First-principles data

Within DFT-LDA, Si_Al in cubic Nb6PtAl [Pm-3, no. 200] (on 1 of 4 sublattice sites) is found to have an average DOS within approximately ±0.4 eV of the Fermi level of 1.155 states/eV per atom.